Simulation summary

DFT-PBEsol predicts that Zr₃ScFe₂Pd₂ (space group I4mm) has a compression modulus of 144 GPa.